Computed values

ordered NaCl$_{0.8}$Br$_{0.2}$ (R-3m), ε$_{biax}$ = -2.4% in the (0001) plane by PBEsol -> volume 22.0 Å3/atom
scandium yttrium nitride Sc$_{5}$YN$_{6}$ (C2/m), ε_[100] = +3%, uniaxial by PET-OMat-S (machine-learned potential) -> E(ε) − E(0) 9.616 meV/atom, uniaxial stress σ (positive in tension) 8.106 GPa